First-principles data

formula	case	method	remark	result
amorphous Ga-Zn-O with Ga:Zn = 5:1	Ga atom (bonded to 4 O and 1 H; to 4 O without the defect; 1.76 Å from the defect) at an O vacancy with one H 4.0 Å away (charge +1; as H on metal; the missing O was bonded to 3 Ga; the metals nearest to the vacant site are Ga at 1.7 Å, Ga at 2.1 Å, Ga at 2.4 Å, Ga at 3.0 Å and Ga at 3.4 Å)	DFT (r2SCAN)	not checked against measurements; a learned potential made the glass; includes a lasting rearrangement of the glass; without the cell's charged background, about 0.2 eV higher per unit of positive charge; with the core hole its sign may differ	Ga 1s binding energy shift without final-state effects, relative to the Ga average in the defect-free film 0.32 eV; initial-state contribution to the Ga 1s binding energy shift, referenced to the same atom with no defect present 0.19 eV
aqueous-phase ligand substitution step [Mn(C₂H₃N₃)(H₂O)₅]²⁺ + C₂H₃N₃ ⇄ [Mn(C₂H₃N₃)₂(H₂O)₄]²⁺ + H₂O	ligand, in any protonation state: 1,2,4-triazole	ωB97M-V/C-PCM//B3LYP-D4 with no outer waters	the same calculation in ωB97M-V/SMD missed its lab check	log stability constant (log₁₀ K) at 25 °C 1.1
the reaction CH3CH2OH* → CH2CH2OH* + H* on Rh(111) precovered with 1.9 (Cp) per nm²	1.57 nm² cell	rev-vdW-DF2	-	r(C···H) of the scissile bond in the transition structure 1.49 Å; magnitude of the TS imaginary frequency with the slab atoms held fixed 919 cm^-1; net charge on the adsorbate at the saddle point (Bader partitioning) -0.06 e; ZPE correction to the forward barrier -0.15 eV
substrate-free HfO₂ film 8 cation layers thick, cut parallel to the (112) plane of the tetragonal P42/nmc crystal	3 O replaced with 3 NH per face per 36 Å² surface unit cell, indices based on a 3.6 × 3.6 × 5.2 Å unit cell	one-shot HSE06 on r2SCAN+rVV10 orbitals and geometries	not checked against measurements; the bare film is only metastable	reaction energy ΔE per replacement of O with NH on the pristine film, consuming NH₃ and releasing H₂O (negative if favourable) 0.725 eV
3C-SiC	Pt_Si defect, total magnetic moment 0 μB for q = +2 and 1 μB for q = +1	HISS + one-dimensional multiphonon theory with HSE06 coupling	the same atoms are lower as another defect; the carrier changes its orbital on the way; from an extrapolated curve; other routes probably dominate; such values missed their lab check badly, and real capture can be far faster	direct non-radiative multiphonon capture cross-section for electrons at 300 K, defect initially in charge state +2 3.7e-23 cm²
CH₂ on Ir(111) in the presence of preadsorbed EtCp (1.9 ligands/nm²)	simulation cell of 1.61 nm² in the surface plane	rev-vdW-DF2	an adsorbed state may be short-lived	d(C_ads–Ir_surf), shortest 2.08 Å; r(C–H) within the adsorbate 1.10 Å
Si–N bond-breaking reaction between H₃PO₄ and Si(NH₂)₂(OH)-NHSiH₃ (silicon nitride in the cluster approximation) under aqueous conditions	etchant at 1 mol/L, no additional explicit waters, associative path	LC-ωPBE-D3(BJ)/SMD//B3LYP-D4	this method missed its lab check; the vibrations don't confirm a saddle	ΔG(separated reactants → TS2) at 25 °C (H transfer) -44.6 kJ/mol
non-crystalline In–Ga–Zn oxide with [In]:[Ga]:[Zn] = 1:4:1	O atom (bonded to 3 Ga; 2.91 Å from the defect) at an O vacancy holding one H (charge +1; as H on metal; the missing O was bonded to 2 Ga and 1 Zn; nearest metals Zn at 1.6 Å, Ga at 1.7 Å, Ga at 3.1 Å, Ga at 3.1 Å and Ga at 3.3 Å)	LAK on r2SCAN geometries	such values missed their lab check; a learned potential made the glass	¹⁷O quadrupole coupling C_Q (eQV_zz/h) 5.18 MHz
amorphous In-Zn-O with In:Zn = 1:3	O atom (bonded to 1 In and 3 Zn; 2.41 Å from the defect) at an O vacancy with one H 3.2 Å away (charge -1; as H on metal; the missing O was bonded to 4 Zn; the metals nearest to the vacant site are Zn at 1.5 Å, Zn at 1.6 Å, Zn at 2.0 Å, Zn at 2.7 Å and Zn at 3.2 Å)	LAK on r2SCAN geometries	such values missed their lab check; a learned potential made the glass; it may ionize in a larger cell; metals trap two of the electrons, and in HSE06 such forms are almost never as stable as charge +1	¹⁷O quadrupole coupling C_Q (eQV_zz/h) -1.95 MHz
amorphous In-Ga oxide (In:Ga = 2:1)	O atom (bonded to 3 In and 1 Ga at 2.10 to 2.29 Å), defect-free, quenched sample 5	HSE06 on r2SCAN geometries	such values missed their lab check; a learned potential made the glass; the sign means little, as η is near 1	¹⁷O quadrupole coupling C_Q (eQV_zz/h) -2.07 MHz
gas-phase ligand exchange MoCp(CO)2(NO) + Al(CH3)3 → Mo(CH3)(CO)2(NO) + Al(CH3)2Cp	-	PW6B95-D3(BJ)//ωB97X-D3(BJ)	not checked against measurements	298 K reaction enthalpy 224.7 kJ/mol
non-crystalline In–Ga–Zn oxide with [In]:[Ga]:[Zn] = 4:2:3	O atom (bonded to 3 In and 1 Zn; 3.66 Å from the defect) at an O vacancy holding one H (charge -1; as H on metal; the missing O was bonded to 2 In and 1 Ga; nearest metals In at 1.8 Å, In at 1.8 Å, Ga at 2.1 Å, In at 3.1 Å and Ga at 3.2 Å)	DFT (r2SCAN)	not checked against measurements; a learned potential made the glass; it may ionize in a larger cell; metals trap two of the electrons, and in HSE06 such forms are almost never as stable as charge +1; without the cell's charged background, about 0.2 eV higher per unit of positive charge; with the core hole its sign may differ	O 1s binding energy shift without final-state effects, relative to the O average in the defect-free film -0.24 eV; initial-state contribution to the O 1s binding energy shift, referenced to the same atom with no defect present -0.06 eV